Computed values

amorphous InGaZnO4 of low density (4.75 g/cm³), O atom (bonded to 2 Ga and 1 Zn; 2.68 Å from the defect) at interstitial H (charge -1; as H on metal; nearest metals Ga at 1.7 Å, Zn at 1.8 Å, Ga at 3.1 Å, In at 3.4 Å and In at 3.5 Å)
functional: LAK on r2SCAN geometries
remark: such values missed their lab check; a learned potential made the glass; usually not the lowest form at this charge
nuclear quadrupole coupling constant C_Q of ¹⁷O: 2.53 MHz